According to r2SCAN+rVV10, SbSeBr (antimony selenobromide) (space group Pnma) has a mean Bader charge (Sb) of 1.15 e, a mean Bader charge (Se) of -0.61 e and a mean Bader charge (Br) of -0.54 e.
According to r2SCAN meta-GGA, the barium palladium sulfide BaPd₃S₄ (space group Pm3̄n) has a mean Bader charge (Ba) of 1.41 e, a mean Bader charge (Pd) of 0.37 e and a mean Bader charge (S) of -0.63 e.
According to r2SCAN meta-GGA, the Y-Zn-Sn compound Y₄Zn₃Sn (space group R3̄m) has a mean Bader charge (Y) of 1.46 e, a mean Bader charge (Zn) of -1.32 e and a mean Bader charge (Sn) of -1.88 e.
At the r2SCAN meta-GGA level, Ca₂Ir₂Si₂C (space group C2/m) shows a mean Bader charge (Ca) of 1.40 e, a mean Bader charge (Ir) of -1.20 e, a mean Bader charge (Si) of 0.27 e and a mean Bader charge (C) of -0.92 e.
At the r2SCAN meta-GGA level, La2PdPt (space group Amm2) shows a mean Bader charge (La) of 1.44 e, a mean Bader charge (Pd) of -1.28 e and a mean Bader charge (Pt) of -1.61 e.
According to r2SCAN meta-GGA, the yttrium hafnium zirconium nitride YHf₂Zr₃N₆ (space group C2/m) has a mean Bader charge (Y) of 1.79 e, a mean Bader charge (Hf) of 2.14 e, a mean Bader charge (Zr) of 1.95 e and a mean Bader charge (N) of -1.99 e.
According to r2SCAN meta-GGA, Y2InN (space group P63/mmc) has a mean Bader charge (Y) of 1.66 e, a mean Bader charge (In) of -1.27 e and a mean Bader charge (N) of -2.05 e.
At the r2SCAN meta-GGA level, the Ti-Au-Ga compound TiAuGa (space group P6₃/mmc) shows a mean Bader charge (Ti) of 1.34 e, a mean Bader charge (Au) of -1.47 e and a mean Bader charge (Ga) of 0.13 e.
According to r2SCAN meta-GGA, LaPN₂ (space group C2/c) has a mean Bader charge (La) of 2.07 e, a mean Bader charge (P) of 1.83 e and a mean Bader charge (N) of -1.95 e.
According to r2SCAN meta-GGA, the Hf-V-Cr compound HfVCr (space group Imma) has a mean Bader charge (Hf) of 1.05 e, a mean Bader charge (V) of -0.20 e and a mean Bader charge (Cr) of -0.86 e.
At the r2SCAN meta-GGA level, the neodymium osmium oxide NdOsO₄ (space group Pna2₁) shows a mean Bader charge (Nd) of 2.27 e, a mean Bader charge (Os) of 2.37 e and a mean Bader charge (O) of -1.16 e.
At the r2SCAN meta-GGA level, K₂La₂O(BO₃)₂ (space group P2₁/c) shows a mean Bader charge (K) of 0.85 e, a mean Bader charge (La) of 2.19 e, a mean Bader charge (B) of 2.39 e and a mean Bader charge (O) of -1.55 e.